| Formula | Space group | Functional | Result |
|---|---|---|---|
| K2 Nb1 O6 Pa1 | P4mm, No. 99 | r2SCAN meta-GGA | m_e* in the ab plane 2.8 m0; electron effective mass along the c axis 38 m0 |
| cadmium tellurate | P2/c, No. 13 | r2SCAN meta-GGA | m_e* at 19° from [101] 0.23 m0; m_e* along b 0.28 m0; m_e* at 21° from [101̄] 0.32 m0 |